First-principles data

- Be2AlO2N [R3m, no. 160], O(N) defect: the study of a defect (r²SCAN, against HSE06's band edges) defect formation energy for a midgap Fermi level, minimized over the allowed atomic chemical potentials 1.33 eV